PBE+D3(BJ) gives MoS$_{4}$W [R3m, #160] an a of 3.154 Å, a cell parameter along the c axis of 36.07 Å, a mass density of 6.539 g/cm3, a mean NN distance of 2.403 Å, a shortest S–neighbor distance in the first coordination shell of 2.399 Å and a longest S bond length in the first coordination shell of 2.407 Å.
PBE+D4 predicts that AuO$_{2}$ [Cmcm, #63] has a density of states within about 0.2 eV of the Fermi energy of 0.771 states/eV per atom.
HSE06@PBE predicts that an isolated sheet of Mo$_{2}$SSe$_{3}$ (remark: doubtful) has an electron affinity χ of 3.27 eV.
PET-OMat-S (machine-learned potential) predicts that Mg$_{3}$O$_{4}$Zn [Pm$\bar{3}$m, #221] (-1% (001) biaxial strain) has a mean atomic volume of 9.7 Å³ per atom.
DFT (PBEsol) predicts that HfMo$_{2}$TaZr$_{2}$ [Imm2, #44] has a longest Zr bond length in the first coordination shell of 3.217 Å.
revPBE predicts that InN$_{2}$Sc [P4/mmm, #123] has a mean atomic volume of 12.6 Å³ per atom.
DFT-LDA predicts that O$_{4}$SiSn [Cmmm, #65] (under biaxial strain of +2.4% in the (001) plane, other dimensions fixed) (remark: without LO-TO splitting) has a highest-frequency Γ mode without LO–TO splitting of 783 cm^-1.
PET-MAD-S 1.6+D3(BJ) (machine-learned potential) predicts that CaF$_{2}$Na$_{2}$O [P4/mmm, #123] (+1% [001] uniaxial strain) has a mean atomic volume of 16.2 Å³ per atom.